Simulation summary

rhombohedral NaScS2 (R-3m, no. 166) / DD-RSH-CAM / computed minimum direct energy gap less the fundamental gap with the dielectric-dependent range-separated hybrid DD-RSH-CAM 1.12 eV
half-Heusler LiZnP / DFT-r2SCAN / net magnetic moment μ 0.0 μB/atom
cubic NaFeO3 (Pm-3m, no. 221) / r2SCAN+U / V/N 10 A^3/atom
orthorhombic CsGdCdTe3 (Cmcm, no. 63) / DFT-PBE / largest atomic magnetic moment 6.90 μB / magnetic polarization J 0.00 T / energy gain of the FM state over the most stable alternative spin configuration -4 meV per magnetic atom
monoclinic Na2LuIO6 (P2_1/c, no. 14) / DFT-PBE / density ρ 5.79 g/cc / E_hull (compound itself excluded from the hull) -28 meV/atom / cohesion energy 4.26 eV/atom
Na3Ni10O20 (Pmma) / r2SCAN+rVV10 (remark: the magnetic order is undecided) / largest atomic magnetic moment 0.80 μB / magnetic polarization J 0.00 T / energy gain of the FM state over the most stable alternative spin configuration 0.0 meV per magnetic atom
orthorhombic Fe2RuO3Cl4 (Immm, no. 71) / r2SCAN+U+rVV10 / largest atomic magnetic moment 3.85 μB / magnetic polarization J 0.00 T / energy gain of the FM state over the most stable alternative spin configuration -115 meV per magnetic atom
triclinic K3VO4 (P-1, no. 2), start: r²SCAN / GW (G0W0@r2SCAN) / computed band gap Eg 6.8 eV